First-principles data

LaPdAu (P-62m, no. 189), Mössbauer hyperfine parameters of 197Au / DFT (r2SCAN) / Au quadrupole splitting 1.74 mm/s / EFG Vzz (Au) 14.6 ×10²¹ V/m² / η of the EFG at Au 0.89
Sr2Mg3Au2 (C2/m, no. 12), Mössbauer hyperfine parameters of 197Au / DFT (r2SCAN) / Au quadrupole splitting 1.71 mm/s / EFG Vzz (Au) 15.5 ×10²¹ V/m² / η of the EFG at Au 0.49
La2RuAuN (P4/mmm, no. 123), Mössbauer hyperfine parameters of 197Au / DFT (r2SCAN) / Au quadrupole splitting -0.38 mm/s / EFG Vzz (Au) -3.57 ×10²¹ V/m² / η of the EFG at Au 0.00
Ir2HfSn (P6_3/mmc, no. 194), Mössbauer hyperfine parameters of 193Ir / DFT (r2SCAN) / Ir quadrupole splitting -3.83 mm/s / EFG Vzz (Ir) -24.8 ×10²¹ V/m² / η of the EFG at Ir 0.00
AuSbSe (Pmn2_1, no. 31), Mössbauer hyperfine parameters of 197Au / r²SCAN+rVV10 / Au quadrupole splitting 1.74 mm/s / EFG Vzz (Au) 16.4 ×10²¹ V/m² / η of the EFG at Au 0.07
Ca2AuSb (Amm2, no. 38), Mössbauer hyperfine parameters of 197Au / r²SCAN+rVV10 / Au quadrupole splitting 3.97 mm/s / EFG Vzz (Au) 37.1 ×10²¹ V/m² / η of the EFG at Au 0.22
Ca4AuZn2 (I4/mmm, no. 139), Mössbauer hyperfine parameters of 197Au / DFT (r2SCAN) / Au quadrupole splitting 1.75 mm/s / EFG Vzz (Au) 16.5 ×10²¹ V/m² / η of the EFG at Au 0.00
Ta4IrC2 (Cmcm, no. 63), Mössbauer hyperfine parameters of 193Ir / DFT (r2SCAN) / Ir quadrupole splitting 4.93 mm/s / EFG Vzz (Ir) 31.1 ×10²¹ V/m² / η of the EFG at Ir 0.41